According to DFT-PBEsol, NdMnGe (P4/nmm) (remark: not the ground state) has a V/N of 19.0 A^3/atom.
According to DFT-PBEsol, CHf2Mg (R-3m) has a N(E) within ~0.4 eV of EF of 0.452 states/eV per atom.
At the r2SCAN+D3(BJ) level, NbPt2Se6TaTe2 (P3m1) (m/n superlattice, m = 2, n = 2) shows a density of 8.263 g/cm³, a mean NN distance of 2.586 Å, a cell length a of 3.652 Å, a c of 48.47 Å, a mean bond length at the Ta site for 6-fold coordination of 2.703 Å and a mean bond length at the Nb site for 6-fold coordination of 2.712 Å.
According to r2SCAN+SOC, CaGa8La2Mg (P-4m2) (m/n superlattice, m = 2, n = 2) has a V/N of 20.9 A^3/atom.
At the DFT-r2SCAN level, FeMn3Nb2Ta2 (Pmm2) (m/n superlattice, m = 4, n = 4) (remark: doubtful: differences from other cells or methods may come from unequal k-meshes, smearings or other settings) shows a net spin moment of 0.12 Bohr magnetons per atom.
According to DFT-HSE06, LiIn2AsS2 (I-4m2) has a strong-absorption edge at α = 10 × 10⁴ cm⁻¹ of 2.817 eV, a reflectance R at λ = 589 nm of 22.69 %, a RI at 589 nm of 2.802, an optical extinction coefficient at a wavelength of 589 nm of 0.202, a RI at 193 nm of 2.285 and an optical extinction coefficient at a wavelength of 193 nm of 2.146.
According to PET-OMat-S (machine-learned potential), AuNiPtZn (P4/mmm) (m/n superlattice, m = 1, n = 1) has a modulus of rigidity (Hill average) of 47.81 GPa, a polycrystalline Young's modulus (Hill) of 130.7 GPa, an elastic stiffness coefficient c11 of 217.0 GPa, an elastic stiffness coefficient c12 of 138.8 GPa, an elastic stiffness coefficient c13 of 146.1 GPa and an elastic stiffness coefficient c33 of 177.3 GPa.
According to HSEsol, C2CrHf (I41/amd) has a net spin moment of 0.48 Bohr magnetons per atom.
At the MACE-MPA-0 (machine-learned potential) level, GeMn2Pd4Si (C2/m) (m/n superlattice, m = 2, n = 2) shows a V/N of 15.0 A^3/atom.
According to r2SCAN+D3(BJ), a sheet of nickel(II) telluride (double layer, interlayer rotation 180°, Te at the Ni top site) has a N(E) within ~0.2 eV of EF of 0.771 states/eV per atom and a binding energy per unit area between the two layers of 0.538 J m-2.
At the AM05 level, InMg2OSr (P4/mmm) shows a N(E) within ~0.4 eV of EF of 0.354 states/eV per atom.
At the DFT (LDA) level, Mn2Ni3Pt (P4/mmm) shows a N(E) within ~0.4 eV of EF of 1.204 states/eV per atom, a spin polarisation of the electronic states near the Fermi level of 18.39 % and a largest on-site spin moment of 3.102 μ_B.